{"compound": "dissociation of adsorbed Si2Cl6 into adsorbed SiCl2SiCl3 and Cl on the Si-terminated (111) surface of C54-phase TiSi2 with 8.8 preadsorbed Si atoms per nm²", "system": "1.36 nm² cell", "method": "r2SCAN+rVV10//rev-vdW-DF2", "remark": "not checked against measurements", "reaction energy with each species adsorbed separately [eV]": -0.72}
{"compound": "the reaction Ru(chd)(CO)* → Ru(chd)* + CO* on Al/Ru-terminated RuAl(110)", "system": "chd: 1,3-cyclohexadiene", "method": "rev-vdW-DF2", "remark": "this method puts whole depositions too far uphill", "reaction energy with each species adsorbed separately [eV]": -0.11}
{"compound": "Ge(110):F with one F per top Ge", "system": "etch step (*Ge)(*GeF)GeF2 + H(g) → (*Ge)GeHF2 + *GeF• (H• breaking the Ge-Ge chain bond; once the site has reacted with 1 F2), 1.36 nm² cell", "method": "HSE06-D3(BJ)//r2SCAN+rVV10 with a ωB97M-V cluster correction", "remark": "not checked against measurements", "ΔE_rxn (separated reactants → product) [eV]": -1.52}
{"compound": "reaction H2* → 2 H* on Ru/Si-terminated CsCl-type RuSi(110) precovered with 6.2 P per nm²", "system": "0.97 nm² cell", "method": "r2SCAN+rVV10//rev-vdW-DF2", "remark": "not checked against measurements", "reaction energy with each species adsorbed separately [eV]": -0.12}
{"compound": "surface reaction CH3CCH_ads → CH2CCH_ads + H_ads on single-crystal Ir(100)", "method": "optB88-vdW//rev-vdW-DF2", "remark": "not checked against measurements", "reaction energy with each species adsorbed separately [eV]": -0.09}
{"compound": "Si2H6* → 2 SiH3* over Si-terminated Mo3Si(110) bearing 3.7 PF3 per nm²", "system": "1.35 nm² cell", "method": "rev-vdW-DF2", "remark": "not checked against measurements; the layer rearranges into a higher form than its reference, and a lower one may exist", "reaction energy with each species adsorbed separately [eV]": -0.57}
{"compound": "H/InN(0001), with the reaction site excluded from the H coverage", "system": "reaction Cl* + H* → HCl(g) (recombinative desorption) at two neighbouring top atoms (In-Cl and In-H), H on three top atoms in four, 1.30 nm² cell", "method": "r2SCAN+rVV10", "remark": "not checked against measurements", "overall reaction energy, products separated [eV]": 2.08}
{"compound": "surface reaction NH2N_ads → NH2_ads + N_ads on single-crystal Rh(100)", "method": "optB88-vdW//rev-vdW-DF2", "remark": "not checked against measurements", "reaction energy with each species adsorbed separately [eV]": -1.43}
{"compound": "β-Si3N4(0001) surface with 6.0 NH2/nm² and 6.0 NH/nm²", "system": "reaction N-SiH2(NHtBu)* + NH2 → N-SiH2(NH2)* + NHtBu (ligand's substitution by a radical; following N-H* + SiH2(NHtBu)2 → N-SiH2(NHtBu)* + tBuNH2; the grafted Si is bonded to one NH of the surface), 1.50 nm² cell", "method": "HSE06-D3(BJ)//r2SCAN+rVV10 with a ωB97M-V cluster correction", "remark": "not checked against measurements", "energy of the separated products relative to the separated reactants [eV]": -0.21, "E(adsorbed products) − E(separated reactants), before desorption [eV]": -0.59, "desorption energy E_des (gaseous product) [eV]": 0.38}
{"compound": "surface reaction cyclo[C(O)CH2CH2CCHCH2CH2CH](ads) → cyclo[C(O)CCH2CH2CHCCH2CH2](ads) + H(ads) on Pt(111)", "method": "r2SCAN+rVV10//rev-vdW-DF2", "remark": "not checked against measurements", "reaction energy with each species adsorbed separately [eV]": -0.24}
{"compound": "Ti(0001) with 0.8 Br per nm² on its terrace", "system": "etch step *TiBr + *Br → TiBr2(g) (the Ti is an adatom, and takes Br from the terrace), 1.19 nm² cell", "method": "r2SCAN+rVV10", "remark": "not checked against measurements; r2SCAN+rVV10's magnetism here may be an artefact", "energy of reaction forming the adsorbed product, lowest-energy structure found [eV]": 0.07}
{"compound": "adsorbate-free Ag(111)", "system": "etch step ClF3(g) → ClF2 (on 3 Ag) + F (on 3 Ag) (ClF3 breaking its Cl-F bond), 1.15 nm² cell", "method": "r2SCAN+rVV10", "remark": "not checked against measurements", "ΔE_rxn (separated reactants → product) [eV]": -4.86}
{"compound": "elementary step HCOOH* → HCO* + OH* over Ru(0001) in the presence of 2.9 preadsorbed CH2CHCH2 species per nm²", "system": "1.02 nm² cell", "method": "RPBE//rev-vdW-DF2", "remark": "not checked against measurements; an adsorbed state may be short-lived", "reaction energy with each species adsorbed separately [eV]": 0.05}
{"compound": "clean (2×2)-reconstructed GaN(0001) with gallium adatoms", "system": "reaction Zn(C2H5)2(g) → ZnC2H5* + C2H5* (dissociative adsorption; ZnC2H5 goes to the Ga rest atom and C2H5 to the Ga adatom) at an adatom and the nearest rest atom (bare Ga and bare Ga), 1.05 nm² cell", "method": "ωB97M-V//r2SCAN+rVV10", "remark": "not checked against measurements; one fragment hasn't reached its own site; other bonds change too", "reaction energy ΔE, separated reactants → product [eV]": -2.07}
{"compound": "*AlFI2 → *AlFI + *I on NiAl(100) (Al-terminated)", "method": "RPBE//rev-vdW-DF2", "remark": "this method puts whole depositions too far uphill", "reaction energy with each species adsorbed separately [eV]": -0.22}
{"compound": "otherwise clean AlAs(110)", "system": "reaction Ga(CH3)2* → GaCH3* + CH3* (decomposition of an adsorbed fragment; the group's CH3 moves to a surface Al atom that is three or more bonds from its site, and its Ga atom bonds to a surface As atom that is two bonds from its site) at two bonded surface atoms (Al-CH3 and As-Ga(CH3)2), 1.36 nm² cell", "method": "ωB97M-V//r2SCAN+rVV10", "remark": "not checked against measurements", "ΔrE [eV]": 0.68, "ΔE to the best-site product found [eV]": 0.12}